According to PBEsol, A15 V3Si (space group Pm-3n) (remark: doubtful: the average over energy may be far from the value at the Fermi level itself, and can even change the other way) has a N(E) within ~0.2 eV of EF of 1.509 states/eV per atom.
At the RPBE level, tetragonal NiPtRu2 (space group P4/mmm) (constrained to the Fe2PtNi lattice) shows a N(E) within ~0.2 eV of EF of 1.620 states/eV per atom, a ⟨vF⟩ of 3.089 10⁵ m/s and a largest atomic spin magnetic moment of 0.000 μB.
According to PBE, Ca2Mg2HfScGe4 (space group Amm2) (+1.6% biaxial strain in the (001) plane) has a N(E) within ~0.2 eV of EF of 0.346 states/eV per atom.
At the SCAN level, cubic La (space group Im-3m) shows a N(E) within ~0.2 eV of EF of 2.709 states/eV per atom and a ⟨vF⟩ of 2.974 10⁵ m/s.
According to LDA, cubic HgY (space group Pm-3m) has a N(E) within ~0.2 eV of EF of 1.210 states/eV per atom, a ⟨vF⟩ of 3.111 10⁵ m/s, a Voigt–Reuss–Hill shear modulus of 28.20 GPa, a Hill Young's modulus EH of 76.13 GPa, an elastic constant C11 of 106.9 GPa and an elastic constant C12 of 73.15 GPa.
According to PBEsol, B2 YZn (space group Pm-3m) (+2% biaxial strain in the (111) plane) has a N(E) within ~0.2 eV of EF of 1.137 states/eV per atom, a ⟨vF⟩ of 2.954 10⁵ m/s, a strain energy per atom of 7.117 meV atom⁻¹ and an average in-plane stress (σxx + σyy)/2 (tensile > 0) of 2.673 GPa.
According to LDA, orthorhombic WNbO5 (space group Amm2) ((001) biaxial strain, ε = +1.2%) has a N(E) within ~0.2 eV of EF of 0.451 states/eV per atom.
At the vdW-DF-cx level, trigonal CoFeMn (space group P3m1) (uniaxial strain ∥ [11-20]: +1.6%) (remark: doubtful) shows a N(E) within ~0.2 eV of EF of 1.406 states/eV per atom, a ⟨vF⟩ of 2.861 10⁵ m/s, a degree of spin polarisation around EF of -3.43 % and a largest atomic spin magnetic moment of 0.732 μB.
According to AM05, orthorhombic Pd2Pt4Si3 (space group Amm2) has a N(E) within ~0.2 eV of EF of 0.231 states/eV per atom.
At the r2SCAN level, monoclinic Ta2WGe2Si4 (space group C2) shows a N(E) within ~0.2 eV of EF of 0.280 states/eV per atom.
According to LAK, Cd2Bi (space group P6/mmm) (on the lattice of In2Bi) (remark: doubtful) has a N(E) within ~0.2 eV of EF of 0.574 states/eV per atom.
At the PBE+D3(BJ) level, Bi2Te3-type In2Te3 shows a N(E) within ~0.2 eV of EF of 0.272 states/eV per atom and a relative energy E_rel (reference: Imm2 structure) of -5.09 meV atom⁻¹.